Simulation summary

AlMgY in P31m, Ge_Al center (next to 3 Mg and 6 Y), 1 out of 9 by r2SCAN meta-GGA -> unit-cell edge length a 7.343 angstrom, c-axis lattice parameter 4.526 angstrom, average distance from the dopant site to its 9 nearest neighbors 3.025 angstrom, relative change in volume per atom -1.018 %
Ga3LaZn in P21/m, (001) facet, film thickness 22.8 Å by DFT (PBEsol) -> density of states within about 0.2 eV of the Fermi energy 0.348 states/eV per atom
Ag3Co3Al2 in Pm by HSE06 hybrid DFT -> net magnetic moment μ 0.62 μ_B/atom
Ag3Bi3GaS8 in R-3m, Ga_S× center (5-fold site), supercell of 30 atoms by r2SCAN meta-GGA -> mean radial displacement of the defect's first coordination shell (positive outward) 0.012 angstrom, largest displacement of a host atom 0.695 angstrom
In3RhSn2Sr3 in P-62m by DFT (PBEsol) -> E_f -0.54 eV/atom
Ga4Ge4S3Te in Pm by r2SCAN+D3(BJ) -> harmonic average of the effective mass of holes over crystal directions 0.209 m_0, ΔE_mix vs. R-3m GaGeTe and R-3m GaGeS 8.627 meV per atom
CuFe3Sb4Te4 in Pm by HISS (remark: not the ground state) -> net magnetic moment μ 0.75 μ_B/atom
Ba2NbO6Ta in Fm-3m by DFT (PBEsol) -> R(589 nm) 3.242 %, n(193 nm) 1.531
Ga2MnRh2Ru in Cm by HSE12s -> calculated E_gap 0.00 eV
CuKSe in P63/mmc, (11-20) facet, film thickness 8.2 Å by HSE06 hybrid DFT -> electron affinity 2.12 eV
IrRh3Ta12 in Fm-3 by r2SCAN meta-GGA -> crystallographic density Dx 16.30 g/cm^3, mean NN distance 2.647 angstrom, unit-cell edge length a 10.29 angstrom, average distance from Ir to its 12 nearest neighbors 2.872 angstrom, average distance from Rh to its 12 nearest neighbors 2.877 angstrom
CaCoGe2Ni in I-4m2 by HSEsol -> density of states within about 0.4 eV of the Fermi energy 0.377 states/eV per atom, spin polarization near the Fermi level 1.34 %, largest on-site spin moment 1.645 μ_B
Ag3BiCa4 in R-3m by r2SCAN meta-GGA -> second-order elastic constant C33 40.93 GPa, second-order elastic constant C44 18.98 GPa, Poisson's ratio (Hill) 0.291, longitudinal wave speed cL in a polycrystal 3.329 km/s, speed of sound (shear waves, polycrystal) 1.807 km/s, θD from the mean sound velocity 200.6 K
ordered FeGe0.5Si0.5 in P4/mmm, (110) facet, film thickness 5.9 Å by DFT (PBEsol) -> vacuum work function 4.83 eV
Ge4HfMo11 in Immm, pair in the close arrangement by DFT (PBEsol) -> density of states within about 0.4 eV of the Fermi energy 0.485 states/eV per atom
LaLuO2 in R-3m, (11-20) facet, film thickness 6.7 Å by r2SCAN meta-GGA -> density of states within about 0.2 eV of the Fermi energy 0.473 states/eV per atom